Computed values

## oxidation of the Si-Si bond of cluster-model silicon, SiF₃-SiF₃, by H₂O₂ in water, 1 M etchant, +3 explicit H2O, multi-step oxidation
r2SCAN-D4/SMD//B3LYP-D4 results
remark: this method missed its lab check; no saddle was found, so a constrained structure stands in for it
ΔG(TS6, Si–O cleavage) vs. separated reactants at 25 °C: -5.1 kJ/mol